At the vdW-DF-cx level, ordered BaMnNiSb0.5As1.5 (space group No. 5) (remark: doubtful: it includes the strain energy of another functional's geometry) shows a mixing enthalpy with respect to I-4m2 BaMnNiAs2 and I-4m2 BaMnNiSb2 of 12.61 meV per atom. According to vdW-DF-cx, ordered BaMnNiSb1.5As0.5 (space group No. 5) (remark: doubtful: it includes the strain energy of another functional's geometry) has a mixing enthalpy with respect to I-4m2 BaMnNiAs2 and I-4m2 BaMnNiSb2 of 4.751 meV per atom.